Computed values

* Cl substituting for Cu at the metastable form of the Σ5 (310)[001] symmetric tilt grain boundary in θ-CuAl2, one solute atom per 0.91 nm²: r2SCAN (remark: not checked against measurements; a lower structure may exist; the solute relaxes over 1 Å off that site) impurity segregation energy at the most favourable site with respect to a substitutional lattice site in bulk CuAl₂ (negative = exothermic) -1.83 eV